At the PBEsol level, CrMn2Pd (space group No. 225) (remark: doubtful) shows a formation energy of 0.1 eV per atom.